DFT results

Calculations on the reaction Ru(C6H6)(chd)* → Ru(cyclo[CCHCHCHCHCH])(chd)* + H* on Ru(0001) precovered with 7.5 H per nm² (1.59 nm² cell, chd: 1,3-cyclohexadiene) with r2SCAN+rVV10//rev-vdW-DF2 (remark: the same calculation in rev-vdW-DF2 missed its lab check on clean surfaces' barriers) yield an activation barrier from the adsorbed reactant of 0.90 eV and an energy of the transition state less that on the clean surface, both relative to the gas of 0.32 eV.

Calculations on B–C bond cleavage (BC* → B* + C*) on the Si termination of CoSi₂(111) with r2SCAN+rVV10//rev-vdW-DF2 (remark: the same calculation in rev-vdW-DF2 missed its lab check) yield an activation barrier from the adsorbed reactant of 2.12 eV.

Calculations on the elementary step CH₃NCH₂* + * → CH₃NCH* + H* on W(110) with RPBE//rev-vdW-DF2 yield an activation barrier from the adsorbed reactant of 0.29 eV and an energy of the transition state relative to the gas-phase reactant of -1.49 eV.

With rev-vdW-DF2, we obtain for CH₃NCH₂* → CH₂NCH₂* + H* on Ni/Si-terminated NiSi(111) (remark: this method missed its lab check) an activation barrier from the adsorbed reactant of 1.07 eV and an energy of the transition state relative to the gas-phase reactant of -1.37 eV.

With RPBE//rev-vdW-DF2, we obtain for acac* → CH₃C(O)CC(CH₃)O* + H* on the Mo(110) surface (acac: acetylacetonate) an activation barrier from the adsorbed reactant of 0.58 eV.

Calculations on CNH₂* decomposition to CNH* + H* over Mo/N-terminated β-Mo₂N(001) with r2SCAN+rVV10//rev-vdW-DF2 (remark: the same calculation in rev-vdW-DF2 missed its lab check) yield an activation barrier from the adsorbed reactant of 1.36 eV.

Calculations on the reaction SiN(CH3)2* → N(CH3)2* + Si* on Si-terminated C49-TiSi2(021) (axes a < c < b) with optB88-vdW//rev-vdW-DF2 (remark: the same calculation in rev-vdW-DF2 missed its lab check) yield an activation barrier from the adsorbed reactant of 0.60 eV.

With RPBE//rev-vdW-DF2, we obtain for breakdown of CCHCCHCHCHCO already adsorbed on rhodium (111) into CHCHCHCCHC* and CO* an activation barrier from the adsorbed reactant of 0.54 eV.

Calculations on bond scission in SiHN(C(CH₃)(NCH(CH₃)₂))(CH(CH₃)₂)* giving iPr-amd* + SiH* on CoSi(100) with mixed Co/Si termination (iPr-amd: N,N'-diisopropylacetamidinate) with optB88-vdW//rev-vdW-DF2 (remark: the same calculation in rev-vdW-DF2 missed its lab check) yield an activation barrier from the adsorbed reactant of 0.14 eV.

With r2SCAN+rVV10//rev-vdW-DF2, we obtain for CH₃CH(CH₃)CH₃* → CH₃CH(CH₂)CH₃* + H* on Al/Co-terminated CoAl(110) (remark: the same calculation in rev-vdW-DF2 missed its lab check; the slab's lower magnetic state isn't used) an activation barrier from the adsorbed reactant of 0.66 eV and an energy of the transition state relative to the gas-phase reactant of 0.12 eV.

Calculations on breakdown of NH₂NH already adsorbed on iridium (111) into NH₂* and NH* with r2SCAN+rVV10//rev-vdW-DF2 (remark: the same calculation in rev-vdW-DF2 missed its lab check) yield an activation barrier from the adsorbed reactant of 0.77 eV.

Calculations on the reaction CH2C(O)CHC(C)O* → CC(O)CHCO* + CH2* on Co(0001) with rev-vdW-DF2 (remark: this method missed its lab check) yield an activation barrier from the adsorbed reactant of 0.98 eV.

Calculations on NH₃* → NH₂* + H* on the Al-terminated θ-CuAl₂(001) surface with RPBE//rev-vdW-DF2 yield an activation barrier from the adsorbed reactant of 0.97 eV and an energy of the transition state relative to the gas-phase reactant of 0.38 eV.

With rev-vdW-DF2, we obtain for the elementary step BH₂OC(CH₃)(CHC(CH₃)(O))* → BHOC(CH₃)(CHC(CH₃)(O))* + H* over the Cu(111) slab (remark: this method missed its lab check) an activation barrier from the adsorbed reactant of 0.59 eV and an energy of the transition state relative to the gas-phase reactant of 0.46 eV.

Calculations on the reaction CHCCHCHCC* → CHCCH* + CHCC* on Si-terminated PtSi(011) (axes b < a < c) with optB88-vdW//rev-vdW-DF2 (remark: the same calculation in rev-vdW-DF2 missed its lab check) yield an activation barrier from the adsorbed reactant of 2.26 eV.

With rev-vdW-DF2, we obtain for the reaction Hf(N(CH3)2)2(NH3)* → Hf(N(CH3)2)2(NH2)* + H* on Hf/N-terminated HfN(100) (remark: this method missed its lab check; the program warned about an electronic state; the barrier may be too low, as DFT didn't follow the whole path) an activation barrier from the adsorbed reactant of 0.49 eV.

Calculations on the reaction Si2* → 2 Si* on Al-terminated Al3Ti(110) with optB88-vdW//rev-vdW-DF2 (remark: the same calculation in rev-vdW-DF2 missed its lab check) yield an activation barrier from the adsorbed reactant of 0.26 eV.

Calculations on the reaction CH2* → CH* + H* on Al-terminated γ-TiAl(110) with rev-vdW-DF2 (remark: this method missed its lab check) yield an activation barrier from the adsorbed reactant of 0.46 eV.

Calculations on HCN_ads → CN_ads + H_ads on silicon-terminated NbSi₂(10-12) with r2SCAN+rVV10//rev-vdW-DF2 (remark: the same calculation in rev-vdW-DF2 missed its lab check; the surface itself rearranges; the barrier may be far too high, as the path may not begin at the reactant's lowest pose) yield an activation barrier from the adsorbed reactant of 1.19 eV and an energy of the transition state relative to the gas-phase reactant of -1.12 eV.

With optB88-vdW//rev-vdW-DF2, we obtain for the decomposition of adsorbed CH₃O to adsorbed CH₃ and adsorbed O on the silicon-terminated (10-11) face of hexagonal MoSi₂ (remark: the same calculation in rev-vdW-DF2 missed its lab check) an activation barrier from the adsorbed reactant of 1.68 eV.

Calculations on AlH₂F* → AlHF* + H* on Al/Ni-terminated NiAl(110) with optB88-vdW//rev-vdW-DF2 (remark: the same calculation in rev-vdW-DF2 missed its lab check) yield an activation barrier from the adsorbed reactant of 0.11 eV and an energy of the transition state relative to the gas-phase reactant of -1.82 eV.

With rev-vdW-DF2, we obtain for SiH₃F_ads → SiH₃_ads + F_ads on silicon-terminated Mo₅Si₃(110) (remark: this method missed its lab check; it probably has a faster way to split) an activation barrier from the adsorbed reactant of 1.23 eV and an energy of the transition state relative to the gas-phase reactant of -0.02 eV.

Calculations on CH₂C_ads → CHC_ads + H_ads on silicon-terminated Mo₃Si(110) with r2SCAN+rVV10//rev-vdW-DF2 (remark: the same calculation in rev-vdW-DF2 missed its lab check) yield an activation barrier from the adsorbed reactant of 1.12 eV.

With r2SCAN+rVV10//rev-vdW-DF2, we obtain for Al(CH₃CH(CH₂)CH₃)2I* → Al(CH₃CH(CH₂)CH₃)I* + CH₃CH(CH₂)CH₃* on the Al/Sc-terminated Al₃Sc(111) surface (remark: the same calculation in rev-vdW-DF2 missed its lab check; an adsorbate has partly split) an activation barrier from the adsorbed reactant of 0.73 eV.

Calculations on the elementary step SiHCl* → SiH* + Cl* on the Ni-terminated (100) surface of δ-Ni₂Si (axes b < a < c) with RPBE//rev-vdW-DF2 yield an activation barrier from the adsorbed reactant of 0.37 eV.

With rev-vdW-DF2, we obtain for the reaction AlCpI2* → AlI2* + (Cp)* on Al/Rh-terminated RhAl(110) (remark: this method missed its lab check; close to its periodic image, so may depend on the cell's size; the barrier may be far too high, as the path may not begin at the reactant's lowest pose; only an estimate, as no saddle converged) an activation barrier from the adsorbed reactant of 1.23 eV and an energy of the transition state relative to the gas-phase reactant of -1.95 eV.